{"compound": "monoclinic ZrO2", "space_group": "P21/c", "system": "La on Zr's site next to a vacancy of O, charge +2, spin 1/2, on the O site with 3 Zr at a mean 2.09 Å, about C1 symmetry, nucleus: Zr with 7 O at 2.04 to 2.25 Å, 2.21 Å from the atom with the most spin", "method": "r²SCAN on HSE06 geometries", "remark": "the isotropic part is numerically unsure by about 3 MHz; the isotropic part lacks core polarization; in a test radical the isotropic part was over 25% off the all-electron value", "a_iso(⁹¹Zr) [MHz]": 8.39}